First-principles data

According to LDA, Au2In2SnSb (R3m) has a calculated electronic band gap of 0.00 eV.
According to optB88-vdW, WTa3B3 (R3m, #160) has a calculated electronic band gap of 0.00 eV.
According to LDA, SnAgCs2Br5Cl (I4mm, #107) has a calculated electronic band gap of 0.00 eV.
Experimentally, SnTe (rock salt) at ambient pressure has a band gap of 0.18 eV (300 K, direct). At the PBEsol level, SnTe (Pm-3m) (at 2 GPa) shows a calculated electronic band gap of 0.00 eV.
At the DD-r2SCANH level, HgCN2 (P2_1/c, #14) (-1% (001) biaxial strain) shows a calculated electronic band gap of 3.63 eV.
According to PBEsol, Y3Co3In (Cmcm) has a calculated electronic band gap of 0.00 eV.
According to SG4, Ni2Ge (P-62m, #189) (-1% (0001) biaxial strain) has a calculated electronic band gap of 0.00 eV.
At the optB86b-vdW level, TcUC2 (Pnma, #62) (under +3% shear between [001] and [100]) shows a calculated electronic band gap of 0.00 eV.
According to HSE06, Sc3Ga2Al3P8 (Cmm2) (+0.8% biaxial strain in the (001) plane) has a calculated electronic band gap of 1.72 eV.
According to optB88-vdW, CoRu7 (Fm-3m, #225) (+0.8% (001) biaxial strain) has a calculated electronic band gap of 0.00 eV.
According to HSE06, RaAgSF (P4/nmm) has a calculated electronic band gap of 2.28 eV.
At the PBEsol+D3(BJ) level, Li3Na2RbP2 (R-3m, #166) shows a calculated electronic band gap of 1.07 eV.